DFT results

ωB97M(2) with measured sublimation enthalpies gives the reaction Ru(cymene)(chd)(g) + 16 O2(g) → Ru(s) + 16 CO2(g) + 11 H2(g) (chd: 1,3-cyclohexadiene, cymene: p-cymene) (remark: the same calculation in ωB97M-V missed its lab check) a 298 K reaction enthalpy of -64.87 eV.

RPBE//r2SCAN+rVV10 predicts that the etch step (*O)Si(OH)3 + HCOOH(g) → *OH + Si(OCHO)(OH)3(g) (HCOOH breaking the last Si-O back bond; once the site has reacted with 1 H2O) on SiO2(0001) (α-quartz) with a surface hydroxyl density of 9.7 nm⁻² in the form of geminal silanols (periodic surface cell, 1.44 nm² in area) (remark: r2SCAN+rVV10 missed its lab check on barriers) has a ΔE‡ relative to the adsorbed state of 3.05 eV, a transition-state energy vs. reactants at infinite separation of 2.62 eV and an energy barrier of the back reaction from the adsorbed products of 2.48 eV.